Computed values

Crystal & Space group & System & Theory & DOS within ~0.2 eV of E$_F$ [states/eV per atom] & Average Fermi velocity [10⁵ m/s] \\
\hline
ZnP$_2$ & R3m & (11$\bar{2}$0) in-plane biaxial strain of -0.5% & HSE & 0.267 & 11.15 \\